Computed values

gaseous Cr(CO)5(PF3), name: pentacarbonyl(trifluorophosphine)chromium by ωB97M-V//ωB97X-D3(BJ) (remark: not checked against measurements; the double hybrid and the other functionals disagree) → first vertical ionization energy 8.43 eV
gaseous Co(NH2)(iPr-amd), name: amido(N,N'-diisopropylacetamidinato)cobalt by PBE0-D3(BJ)//ωB97X-D3(BJ) (remark: not checked against measurements; not a one-electron transition, so may not be a spectrum's first strong band) → first vertical ionization energy 7.13 eV
gaseous BMe3(PMe3), name: trimethyl(trimethylphosphine)boron by B2GP-PLYP-D3(BJ)//ωB97X-D3(BJ) (remark: not checked against measurements) → first vertical ionization energy 8.97 eV, adiabatic ionization energy 8.06 eV
gaseous Sc(NH2)(OEt)2, name: amidodiethoxoscandium by PBE0-D3(BJ)//ωB97X-D3(BJ) (remark: not checked against measurements) → first vertical ionization energy 8.63 eV, adiabatic ionization energy 8.08 eV, electron affinity E(optimized neutral) − E(optimized anion) 0.28 eV, vertical detachment energy (VDE) of the anion 0.47 eV
gaseous PMe2(SiMe3), name: dimethyl(trimethylsilyl)phosphine by PBE0-D3(BJ)//ωB97X-D3(BJ) (remark: not checked against measurements) → first vertical ionization energy 7.86 eV, adiabatic ionization energy 7.10 eV
gaseous ScH(iPr)2, name: hydridodiisopropylscandium by CCSD(T)//ωB97X-D3(BJ) (remark: not checked against measurements) → first vertical ionization energy 7.70 eV, adiabatic ionization energy 7.08 eV, AEA (anion rearranges) 0.51 eV, vertical detachment energy (VDE) of the structurally rearranged anion 0.89 eV
gaseous WOCl4(thf), name: tetrachlorooxo(tetrahydrofuran)tungsten by PBE0-D3(BJ)//ωB97X-D3(BJ) (remark: not checked against measurements) → first vertical ionization energy 10.06 eV, adiabatic ionization energy 9.39 eV, EA_v 2.89 eV, electron affinity E(optimized neutral) − E(optimized anion) 3.14 eV, vertical detachment energy (VDE) of the anion 3.36 eV
gaseous Fe(C2Me2)(CO)4, name: (2-butyne)tetracarbonyliron by ωB97M-V//ωB97X-D3(BJ) (remark: not checked against measurements; the double hybrid and the other functionals disagree) → first vertical ionization energy 7.68 eV, adiabatic ionization energy 6.70 eV, adiabatic electron affinity (anion is a weakly bound complex of fragments) 1.05 eV
gaseous PMe2(OtBu), name: (tert-butoxy)dimethylphosphine by CCSD(T)//ωB97X-D3(BJ) (remark: not checked against measurements) → first vertical ionization energy 8.36 eV, adiabatic ionization energy 7.55 eV
gaseous c-C4H3F5, name: 1,1,2,2,3-pentafluorocyclobutane by CCSD(T)//ωB97X-D3(BJ) → first vertical ionization energy 12.08 eV, adiabatic ionization energy 10.68 eV